* electron-impact fragmentation of Pd(CO)₄ gas into the anion Pd(CO)₃⁻ and the cation CO⁺: PBE0-D3(BJ)//ωB97X-D3(BJ) (remark: not checked against measurements) thermochemical reaction threshold ΔE(0 K) 13.48 eV
* zinc blende Al0.67Sc0.33N with Y on 4.17% of the cation sites, stress-free, one quasi-random Al30Sc16Y2N48 cell: r²SCAN+rVV10 (remark: not checked against measurements) unit-cell dimension a 4.567 Å
* N_2O≡Si dangling bond near the Si(001)/Si₂N₂O interface, 3.4 Å into the amorphous Si2N2O from interface 2, total charge 0, reaction: Si-H + H2O → Si-OH + H2: HISS + transition-state theory with a kT/h prefactor (remark: one path at one site in one model; not checked against measurements) common logarithm of the forward rate coefficient in s⁻¹, with zero-point correction, at 125 °C -11.1, common logarithm of the forward rate coefficient in s⁻¹, with zero-point correction, at 400 °C -1.1, log10 k_−1 (k_−1 in s⁻¹, reverse step, ZPE-corrected) at 125 °C -19.9, log10 k_−1 (k_−1 in s⁻¹, reverse step, ZPE-corrected) at 400 °C -6.2
* monoclinic hafnium oxide, titanium atom occupying a hafnium lattice site (Ti(Hf)), most stable geometry for each charge state: HSEsol (remark: the supercell may bias an open shell's anisotropy; not checked against measurements) dΔE_f/dε for (001) in-plane biaxial strain (positive in tension), q = -1, εF = 0 at the VBM 25 meV/%, linear coefficient of E_f(ε) for uniaxial stress in the [100] direction, ε > 0 in tension, charge state -1, εF at the VBM -41 meV/%
* clean Si(001)-2x1 with its in-plane lattice constant changed by +3.0%, reaction Ge (adatom) + Si (top layer) → Ge (top layer) + Si (adatom) (an adatom's exchange into the top layer), surface cell area 2.51 nm²: r²SCAN+rVV10 (remark: a bare dimer is flat rather than buckled in some state; on this stretched face a flat dimer may be lower) zero-point-energy correction to the energy barrier from the initial state of the path -0.02 eV, ZPE(final state) − ZPE(initial state) 0.00 eV
* SiClI3 adsorbed on Si-terminated C54-TiSi2(111): detailed balance with unit sticking on optB88-vdW//rev-vdW-DF2 (remark: the same calculation in rev-vdW-DF2 missed its lab check on binding energies) log10 k_des(200 °C) in s⁻¹ 9.3, log10 k_des(300 °C) in s⁻¹ 10.6, log10 k_des(400 °C) in s⁻¹ 11.5
* a free-standing (110) film of 4 cation layers cut from rutile (P42/mnm) SnO2, 2×1 cell, with 1 NH3 taken up on each face per 43 Å² cell: r²SCAN+rVV10 (remark: not checked against measurements) average net cation charge from Bader analysis in cation layer 1 from the surface, mean of both surfaces 2.53 e, average net cation charge from Bader analysis in cation layer 2 from the surface, mean of both surfaces 2.60 e
* InGaZnO₄ with an amorphous structure, O atom (bonded to 3 In and 1 Zn at 1.94 to 2.25 Å), sample 3, generated by quenching, no defect introduced: LAK on r²SCAN geometries (remark: such values missed their lab check; a learned potential made the glass) ¹⁷O quadrupole coupling constant (C_Q) -1.56 MHz
* the reaction MoHCp(CO)3* → MoH(cyclo[CCHCHCHCH])(CO)3* + H* on Mo(110): harmonic transition-state theory on rev-vdW-DF2 (remark: this method missed its lab check on barriers; a much lower path may exist; it probably has a faster way to split) base-10 logarithm of the forward reaction rate constant in s⁻¹ at 200 °C -2.4, base-10 logarithm of the forward reaction rate constant in s⁻¹ at 300 °C 0.5, base-10 logarithm of the forward reaction rate constant in s⁻¹ at 400 °C 2.5, log₁₀(k_−1/s⁻¹), reverse step, per site with θ = 1 for each reacting adsorbate, T = 300 °C -2.8, log10 γ at 300 °C, γ = reaction probability per gas-surface collision 0.0
* H interstitial at the asymmetric 70° (10 6̄ 4̄ 1)/(8 6̄ 2̄ 9̄) grain boundary in hcp Ru, position 2 in the MLIP stability order of 112 sites (most stable = 1), coverage of 0.99 solute atoms per nm²: DFT-r2SCAN minimum H-Ru distance 1.89 Å, Bader charge on the hydrogen solute -0.19 e, V_Vor of solute H 9.2 Å3
* reaction of MoF₆ with HCOOH to form Mo(HCOO)F₅ and HF in the gas phase: PW6B95-D3(BJ)//ωB97X-D3(BJ) (ωB97X-V for some structures) (remark: the same calculation in ωB97M-V missed its lab check on activation energies) enthalpy barrier at 298 K with respect to the free reactants on the singlet potential energy surface 38.9 kJ/mol
* two-atom system of uncharged Si and Bi in free space, energy: CM frame, scattering: classical, potential: repulsive part, state: lowest found: scalar-relativistic r²SCAN (remark: not checked against measurements) σMT(E = 100 eV) 4.36 Å², σMT(E = 300 eV) 2.67 Å², σMT(E = 1000 eV) 1.42 Å², σMT(E = 3000 eV) 0.707 Å²
* bare W(110), reaction BuPO3H2 → C4H10O3P* + H* (by C-H scission; BuPO3H2 = butylphosphonic acid), 1.13 nm² cell: optB88-vdW//r²SCAN+rVV10 (remark: not checked against measurements) reaction energy from the separated reactants to the adsorbed products, with the surface annealed -2.15 eV
* silicon carbide (P6₃mc), N on Si's site at the double Shockley stacking fault (6,2) on (0001), 4H, Zhdanov sequence running toward the Si face, q = +1, with respect to the same defect at the bulk cubic site on the polar fault's low-energy side: HSE06 on r²SCAN geometries (VASP) (remark: not checked against measurements; uncertain by about 0.01 eV from the potential step across the fault) segregation energy E_seg (negative if favorable) in locally cubic stacking, 0.9 Å from the fault center on the anion-face side 0.113 eV, site energy at 1.6 Å from the fault center toward the cation face (cubic stacking) 0.182 eV, segregation energy E_seg (negative if favorable) in locally cubic stacking, 3.5 Å from the fault center on the anion-face side 0.054 eV
* a shorted capacitor of wurtzite Al0.67Sc0.33N (0001) between RuO2-ended SrRuO3(001) electrodes, 8 cation planes thick, ordered alloy with zigzag chains of the rarer cation, cubic perovskite SrRuO3 strained to fit the film, single domain: TASK on r²SCAN+rVV10 geometries (remark: the same calculation in HSE06 missed its lab check; the electrode is strained by up to 6.2%; an electrode reconstructed; an interface reacted; a band edge is near the Fermi level in r2SCAN+rVV10, so carriers may spill into the film) electron SBH at the interface on the tail side of the polarization vector 3.40 eV, electron Schottky barrier height with polarization pointing toward the interface 1.91 eV, Φp (P pointing away from the interface) 0.08 eV, Schottky barrier for holes ΦBp (P toward the contact) 1.57 eV
* an isolated pair of neutral Be and K atoms, lowest electronic state found, spin-unrestricted: scalar-relativistic r²SCAN ⟨S²⟩ at 0.7 Å 3.75, ⟨S²⟩ at 0.8 Å 0.76, ⟨S²⟩ at 0.9 Å 0.76, ⟨S²⟩ at 1 Å 0.76, ⟨S²⟩ at 1.1 Å 3.75, ⟨S²⟩ at 1.2 Å 3.75
* a-InGaO (In:Ga = 2:1), In atom (with a share of the trapped electrons; neighbours O at 2.17, 2.18 and 2.19 Å; nearest metal In at 2.90 Å; 3.46 Å from the defect) at interstitial H (charge -1; as a hydroxyl; nearest metals Ga at 2.4 Å, In at 2.6 Å, In at 2.6 Å, Ga at 2.8 Å and In at 2.9 Å): DFT-r2SCAN (remark: such values missed their lab check, which had only other elements; a learned potential made the glass; metals trap two of the electrons, and in HSE06 such forms are almost never as stable as charge +1) ¹¹⁵In quadrupolar coupling constant C_Q -331 MHz, asymmetry parameter of the nuclear quadrupole interaction 0.44
* hydroxylated m-ZrO₂(001) with 7.5 bridging OH groups per nm², reaction O-H* + ZrCp(NMe2)3 → O-Zr(C5H5)(NMe2)2* + HNMe2 (first ligand exchange), surface cell area 1.07 nm²: RPBE//r²SCAN+rVV10 (remark: r2SCAN+rVV10 missed its lab check on barriers) activation energy from the adsorbed state 0.18 eV, TS energy vs. separated reactants 2.31 eV, reverse reaction barrier relative to the adsorbed product state 0.34 eV
* adsorbed CH₄ on a bare β-Mo₂N (001) surface, 0.69 intact molecules per nm²: rev-vdW-DF2 (remark: the same calculation in r2SCAN+rVV10 missed its lab check; the surface is metastable, as it has a lower form) adsorption energy E_ads (negative = exothermic) -0.19 eV
* Ga₂O₃ with an amorphous structure, O atom (bonded to 3 Ga; 3.52 Å from the defect) at interstitial H (charge -1; as H on metal; nearest metals Ga at 1.5 Å, Ga at 2.7 Å, Ga at 2.9 Å, Ga at 3.1 Å and Ga at 3.4 Å): DFT-r2SCAN (remark: such values missed their lab check; a learned potential made the glass; usually not the lowest form at this charge) ¹⁷O quadrupole coupling constant (C_Q) 5.08 MHz, asymmetry parameter of the nuclear quadrupole interaction 0.88
* a-MoO₃ with 4.1 OH/nm² (Mo native oxide model), acetylacetone (enol) adsorbed, 1.46 nm² supercell, gas pressure 10 Pa: transition-state theory on optB88-vdW//r²SCAN+rVV10 (remark: not checked against measurements; a structure isn't fully relaxed; one patch of a glass that a learned potential made) log10 θeq of the intact molecule at 250 °C, neglecting reactions -4.4
* amorphous mixed oxide of indium, gallium and zinc in the atomic proportions 1:1:4, Ga atom (bonded to 4 O; 3.70 Å from the defect) at an O vacancy (charge +2; the missing O was bonded to 1 In, 1 Ga and 2 Zn; nearest metals Zn at 1.7 Å, Zn at 2.1 Å, Ga at 2.3 Å, In at 2.7 Å and Zn at 3.1 Å): DFT-r2SCAN (remark: such values missed their lab check; a learned potential made the glass) ⁷¹Ga quadrupole coupling C_Q (eQV_zz/h) 16.8 MHz, asymmetry parameter of the nuclear quadrupole interaction 0.40
* an isolated pair of neutral Ti and Zr atoms, lowest electronic state found, spin-unrestricted: scalar-relativistic CCSD(T) (remark: unlike r2SCAN's) excess of α over β electrons at an interatomic distance of 1.2 Å 2, excess of α over β electrons at an interatomic distance of 1.3 Å 2, excess of α over β electrons at an interatomic distance of 1.4 Å 2, excess of α over β electrons at an interatomic distance of 1.5 Å 2
* gaseous SiH(NiPr2)⁺, doublet, cation of: (diisopropylamido)hydridosilicon: ωB97X-D3(BJ) Si Hirshfeld charge 0.60 e, Hirshfeld charge of the lone H atom attached to the central Si atom 0.01 e, Hirshfeld charge on the diisopropylamido ligand 0.39 e, integrated spin density on the Si atom (Hirshfeld partitioning) 0.76, net Hirshfeld spin population at the lone H ligand of the central Si 0.13, Hirshfeld spin population on the diisopropylamido ligand 0.12
* reaction Ti(Cp)* → Ti(cyclo[CCHCHCHCH])* + H* on N/Ti-terminated TiN(100): rev-vdW-DF2 (remark: this method missed its lab check) reaction barrier measured from the adsorbed reactant 1.42 eV
* gas-phase protolysis CoCp2 + HCl → CoCpCl + CpH: r²SCAN-D4//ωB97X-D3(BJ) (remark: the same calculation in ωB97M-V missed its lab check on activation energies; a lower saddle may exist) enthalpy of activation at 298 K (doublet pathway, from separated reactants) 70.4 kJ/mol
* h-BN (P63/mmc), Mo on B's site: r²SCAN+rVV10 (remark: this charge state isn't settled) Bader charge on Mo for defect charge state q = 0 1.61 e
* B(CH₃)₃ + HCOOH → B(CH₃)₂(OCHO) + CH₄ protolysis transition state in the gas phase, on the singlet surface: ωB97X-D3(BJ) B···C separation in the bond undergoing cleavage 1.82 Å, MBO of the breaking B–C bond 0.73, H···O separation in the bond undergoing cleavage 1.27 Å, MBO of the breaking H–O bond 0.41, interatomic distance R(B-O) of the incipient bond 1.58 Å, B–O Mayer bond order (forming bond) 0.82
* amorphous mixed oxide of indium, gallium and zinc in the atomic proportions 3:1:2, O atom (bonded to 3 In and 1 Zn; 3.04 Å from the defect) at interstitial H (charge -1; as a hydroxyl; nearest metals Ga at 2.3 Å, In at 2.7 Å, In at 2.7 Å, Zn at 3.1 Å and In at 3.2 Å): DFT-r2SCAN (remark: not checked against measurements; a learned potential made the glass; metals trap two of the electrons, and in HSE06 such forms are almost never as stable as charge +1; includes a lasting rearrangement of the glass; without the cell's charged background, about 0.2 eV higher per unit of positive charge; with the core hole its sign may differ) ΔEB(O 1s, initial state) with respect to the pristine-film O average -0.13 eV, change in the atom's initial-state O 1s binding energy on introducing the defect -0.06 eV
* two-atom system of uncharged Ar and Hg in free space, lowest-lying state found, central collision (b = 0), energy in the centre-of-mass frame: scalar-relativistic CCSD(T) (remark: not checked against measurements) classical turning point at 1000 eV 0.625 Å
* amorphous In-Ga-Zn oxide (In:Ga:Zn = 1:2:1), O atom (bonded to 3 In and 1 Ga; 2.46 Å from the defect) at an O vacancy (charge 0; the missing O was bonded to 1 In, 2 Ga and 1 Zn; nearest metals Ga at 1.6 Å, In at 1.7 Å, Ga at 2.5 Å, Zn at 2.6 Å and In at 3.8 Å): DFT-r2SCAN (remark: such values missed their lab check; a learned potential made the glass) ¹⁷O quadrupole coupling constant (C_Q) 1.76 MHz, asymmetry parameter of the nuclear quadrupole interaction 0.20
* polar Pca2₁ phase of ZrO₂ with 6.25 cat.% La and compensating vacancies on 1.56% of O sites, one Zr₃₀La₂O₆₃ quasi-random supercell as a single-domain (111) film, equibiaxial strain of -2%, Voigt axes set with 1 on the long axis and 3 on the polarization vector counted from the fluorite structure: DFT (LDA) (remark: not checked against measurements) piezoelectric stress coefficient e33 -2.29 C/m², piezoelectric stress coefficient e31 -0.29 C/m², piezoelectric stress coefficient e32 -2.18 C/m², piezoelectric stress coefficient e15 0.17 C/m², piezoelectric stress coefficient e24 0.84 C/m²